amorphous InGaZnO4, O atom (bonded to 1 In, 1 Ga and 1 Zn; 3.02 Å from the defect) at interstitial H (charge +1; as a hydroxyl; nearest metals Ga at 2.5 Å, In at 2.6 Å, In at 2.8 Å, Zn at 2.8 Å and Ga at 2.8 Å) / LAK on r2SCAN geometries (remark: such values missed their lab check; a learned potential made the glass) / quadrupole coupling C_Q of ¹⁷O 4.00 MHz
amorphous In-Ga-Zn oxide (In:Ga:Zn = 3:1:2), O atom (bonded to 3 In and 1 Zn; 3.21 Å from the defect) at interstitial H (charge +1; as a hydroxyl; nearest metals Zn at 2.4 Å, In at 2.5 Å, In at 2.7 Å, Ga at 3.0 Å and In at 3.0 Å) / r2SCAN (remark: such values missed their lab check; a learned potential made the glass) / quadrupole coupling C_Q of ¹⁷O 2.98 MHz / field-gradient asymmetry η 0.85
In-Ga-Zn oxide (amorphous, 1:3:6 metal atomic ratio), O atom (bonded to 2 Ga and 1 Zn; 3.18 Å from the defect) at interstitial H (charge -1; as a hydroxyl; nearest metals Ga at 2.4 Å, Zn at 2.6 Å, In at 2.7 Å, In at 2.7 Å and Zn at 3.0 Å) / LAK on r2SCAN geometries (remark: such values missed their lab check; a learned potential made the glass; metals trap two of the electrons, and in HSE06 such forms are almost never as stable as charge +1) / quadrupole coupling C_Q of ¹⁷O 4.44 MHz
amorphous In-Ga-Zn oxide (In:Ga:Zn = 5:1:3), O atom (bonded to 2 Ga and 1 Zn; 2.83 Å from the defect) at an O vacancy holding two H (charge 0; as two H on metals; the missing O was bonded to 3 In and 1 Ga; nearest metals Ga at 1.9 Å, In at 2.3 Å, In at 2.3 Å, In at 2.4 Å and In at 3.5 Å) / HSE06 on r2SCAN geometries (remark: such values missed their lab check; a learned potential made the glass) / quadrupole coupling C_Q of ¹⁷O 5.08 MHz
amorphous oxide of Ga and Zn in the atomic ratio 1:5, O atom (bonded to 1 Ga and 2 Zn; 2.72 Å from the defect) at an O vacancy (charge +2; the missing O was bonded to 1 Ga and 2 Zn; nearest metals Zn at 2.0 Å, Ga at 2.0 Å, Zn at 2.5 Å, Zn at 3.2 Å and Ga at 3.2 Å) / r2SCAN (remark: such values missed their lab check; a learned potential made the glass) / quadrupole coupling C_Q of ¹⁷O 4.36 MHz / field-gradient asymmetry η 0.84
In-Ga-Zn oxide (amorphous, 3:1:1 metal atomic ratio), O atom (neighbours Zn at 2.02 Å (which has 4 O), In at 2.06 Å (4 O), In at 2.22 Å (6 O), Zn at 2.22 Å (5 O); 2.63 Å from the defect) at an O vacancy holding two H (charge 0; as two H on metals; the missing O was bonded to 1 In and 3 Zn; nearest metals Zn at 1.9 Å, Zn at 2.1 Å, In at 2.1 Å, Zn at 2.8 Å and Zn at 3.3 Å) / HSE06 on r2SCAN geometries (remark: such values missed their lab check; a learned potential made the glass) / quadrupole coupling C_Q of ¹⁷O 5.38 MHz / field-gradient asymmetry η 0.33
amorphous-phase Ga2O3, O atom (bonded to 3 Ga; 2.81 Å from the defect) at interstitial H (charge -1; as H on metal; nearest metals Ga at 1.6 Å, Ga at 2.4 Å, Ga at 2.6 Å, Ga at 2.9 Å and Ga at 2.9 Å) / HSE06 on r2SCAN geometries (remark: such values missed their lab check; a learned potential made the glass; the structure isn't a minimum in HSE06; usually not the lowest form at this charge) / quadrupole coupling C_Q of ¹⁷O 6.14 MHz
amorphous oxide of In and Ga in the atomic ratio 3:1, O atom (bonded to 4 In; 1.68 Å from the defect) at interstitial H (charge -1; as a hydroxyl; nearest metals In at 2.7 Å, In at 2.7 Å, In at 2.7 Å, In at 2.8 Å and In at 2.9 Å) / r2SCAN (remark: such values missed their lab check; a learned potential made the glass; it may ionize in a larger cell; metals trap two of the electrons, and in HSE06 such forms are almost never as stable as charge +1) / quadrupole coupling C_Q of ¹⁷O 2.75 MHz / field-gradient asymmetry η 0.63
In-Ga-Zn oxide (amorphous, 1:4:1 metal atomic ratio), O atom (bonded to 1 In and 3 Ga at 1.87 to 2.56 Å), pristine, quenched model 1 / HSE06 on r2SCAN geometries (remark: such values missed their lab check; a learned potential made the glass) / quadrupole coupling C_Q of ¹⁷O -2.21 MHz
In-Ga-Zn oxide (amorphous, 2:2:1 metal atomic ratio), O atom (bonded to 2 In and 1 Ga; 3.88 Å from the defect) at interstitial H (charge -1; as H on metal; nearest metals Zn at 1.8 Å, In at 1.8 Å, Ga at 2.5 Å, Ga at 3.1 Å and In at 3.2 Å) / r2SCAN (remark: such values missed their lab check; a learned potential made the glass; usually not the lowest form at this charge) / quadrupole coupling C_Q of ¹⁷O 4.90 MHz / field-gradient asymmetry η 0.42
amorphous oxide of In and Ga in the atomic ratio 2:1, O atom (bonded to 1 In and 2 Ga at 1.92 to 2.13 Å), pristine, quenched model 2 / LAK on r2SCAN geometries (remark: such values missed their lab check; a learned potential made the glass) / quadrupole coupling C_Q of ¹⁷O -3.36 MHz
amorphous In-Ga-Zn oxide (In:Ga:Zn = 1:3:2), O atom (bonded to 2 Ga and 1 Zn at 1.87 to 1.98 Å), defect-free, quenched sample 3 / r2SCAN with semicore states (remark: such values missed their lab check; a learned potential made the glass) / quadrupole coupling C_Q of ¹⁷O 6.24 MHz
In-Ga-Zn oxide (amorphous, 5:1:6 metal atomic ratio), O atom (bonded to 2 In and 2 Zn; 3.88 Å from the defect) at an O vacancy (charge +2; the missing O was bonded to 1 In and 3 Zn; nearest metals Zn at 2.0 Å, In at 2.3 Å, Zn at 2.4 Å, Zn at 2.5 Å and In at 3.6 Å) / HSE06 on r2SCAN geometries (remark: such values missed their lab check; a learned potential made the glass) / quadrupole coupling C_Q of ¹⁷O -3.23 MHz
amorphous In-Ga oxide (In:Ga = 1:1), O atom (bonded to 2 In and 1 Ga at 1.84 to 2.19 Å), defect-free, quenched sample 3 / r2SCAN with semicore states (remark: such values missed their lab check; a learned potential made the glass; the sign means little, as η is near 1) / quadrupole coupling C_Q of ¹⁷O 5.11 MHz
amorphous In-Zn oxide (In:Zn = 1:1), O atom (bonded to 2 In and 2 Zn at 2.01 to 2.21 Å), defect-free, quenched sample 4 / HSE06 on r2SCAN geometries (remark: such values missed their lab check; a learned potential made the glass) / quadrupole coupling C_Q of ¹⁷O -1.11 MHz
In-Ga-Zn oxide (amorphous, 4:2:3 metal atomic ratio), O atom (neighbours In at 2.19 Å (which has 5 O), In at 2.20 Å (5 O), In at 2.27 Å (5 O), In at 2.35 Å (5 O); 2.73 Å from the defect) at an O vacancy holding one H (charge +1; as H on metal; the missing O was bonded to 1 In, 1 Ga and 1 Zn; nearest metals Ga at 2.0 Å, Zn at 2.0 Å, In at 2.2 Å, In at 3.2 Å and In at 3.3 Å) / HSE06 on r2SCAN geometries (remark: such values missed their lab check; a learned potential made the glass; includes a lasting rearrangement of the glass) / quadrupole coupling C_Q of ¹⁷O 2.53 MHz / field-gradient asymmetry η 0.64
amorphous In-Ga-Zn oxide (In:Ga:Zn = 1:1:2), O atom (bonded to 1 Ga and 2 Zn; 2.64 Å from the defect) at an O vacancy holding one H (charge -1; as H on metal; the missing O was bonded to 2 In and 2 Zn; nearest metals In at 1.7 Å, Zn at 1.9 Å, Zn at 2.0 Å, Zn at 2.6 Å and Zn at 3.3 Å) / LAK on r2SCAN geometries (remark: such values missed their lab check; a learned potential made the glass; it may ionize in a larger cell; metals trap two of the electrons, and in HSE06 such forms are almost never as stable as charge +1; includes a lasting rearrangement of the glass) / quadrupole coupling C_Q of ¹⁷O -4.24 MHz
amorphous In2O3, O atom (bonded to 3 In at 2.10 to 2.19 Å), defect-free, quenched sample 4 / r2SCAN with semicore states (remark: such values missed their lab check; a learned potential made the glass) / quadrupole coupling C_Q of ¹⁷O 4.60 MHz
amorphous In-Ga-Zn oxide (In:Ga:Zn = 4:1:1), O atom (bonded to 2 In and 1 Ga; 3.33 Å from the defect) at an O vacancy (charge +2; the missing O was bonded to 3 In and 1 Ga; nearest metals Ga at 2.1 Å, In at 2.5 Å, In at 2.5 Å, In at 2.6 Å and Zn at 2.8 Å) / r2SCAN (remark: such values missed their lab check; a learned potential made the glass) / quadrupole coupling C_Q of ¹⁷O -3.06 MHz / field-gradient asymmetry η 0.57
In-Ga-Zn oxide (amorphous, 1:2:1 metal atomic ratio), O atom (bonded to 2 In and 2 Zn; 3.78 Å from the defect) at an O vacancy holding two H (charge +2; as one H on metal and a hydroxyl; the missing O was bonded to 1 In, 2 Ga and 1 Zn; nearest metals Zn at 1.8 Å, In at 2.0 Å, Ga at 2.4 Å, Ga at 2.8 Å and Ga at 3.2 Å) / r2SCAN (remark: such values missed their lab check; a learned potential made the glass; includes a lasting rearrangement of the glass) / quadrupole coupling C_Q of ¹⁷O 1.46 MHz / field-gradient asymmetry η 0.77
In-Ga-Zn oxide (amorphous, 2:1:2 metal atomic ratio), O atom (bonded to 2 In and 1 Zn; 2.79 Å from the defect) at an O vacancy holding one H (charge -1; as H on metal; the missing O was bonded to 1 In, 1 Ga and 1 Zn; nearest metals Ga at 1.9 Å, Zn at 1.9 Å, In at 2.2 Å, In at 3.5 Å and Ga at 3.5 Å) / r2SCAN (remark: such values missed their lab check; a learned potential made the glass; it may ionize in a larger cell; metals trap two of the electrons, and in HSE06 such forms are almost never as stable as charge +1) / quadrupole coupling C_Q of ¹⁷O 4.88 MHz / field-gradient asymmetry η 0.44
In-Ga-Zn oxide (amorphous, 2:1:1 metal atomic ratio), O atom (bonded to 3 In and 1 Zn; 3.89 Å from the defect) at interstitial H (charge -1; as a hydroxyl; nearest metals Ga at 2.4 Å, Zn at 2.5 Å, In at 2.6 Å, Zn at 2.7 Å and Ga at 3.1 Å) / HSE06 on r2SCAN geometries (remark: such values missed their lab check; a learned potential made the glass; metals trap two of the electrons, and in HSE06 such forms are almost never as stable as charge +1; includes a lasting rearrangement of the glass) / quadrupole coupling C_Q of ¹⁷O 1.67 MHz
In-Ga-Zn oxide (amorphous, 1:1:4 metal atomic ratio), O atom (bonded to 1 In and 3 Zn; 3.32 Å from the defect) at interstitial H (charge -1; as a hydroxyl; nearest metals Zn at 2.3 Å, In at 2.6 Å, Ga at 2.7 Å, In at 2.8 Å and Ga at 2.8 Å) / r2SCAN (remark: such values missed their lab check; a learned potential made the glass; it may ionize in a larger cell; metals trap two of the electrons, and in HSE06 such forms are almost never as stable as charge +1) / quadrupole coupling C_Q of ¹⁷O -2.75 MHz / field-gradient asymmetry η 0.34
In-Ga-Zn oxide (amorphous, 10:1:1 metal atomic ratio), O atom (bonded to 4 In at 2.17 to 2.30 Å), pristine, quenched model 2 / LAK on r2SCAN geometries (remark: such values missed their lab check; a learned potential made the glass) / quadrupole coupling C_Q of ¹⁷O 3.03 MHz